Calculated properties

Within HSE06 ΔSCF on r²SCAN geometries, S_Ge–S_Ge in Ge (germanium) (at the measured lattice, charge +2, atom: S with 3 Ge at 2.38 to 2.39 Å, part of the defect) (remark: such values missed their lab check, which had only other elements; one k-point can split like atoms by about 0.3 eV) is found to have a core-level S 2p binding-energy shift (relative to S on Ge's site at charge 0) of 0.55 eV.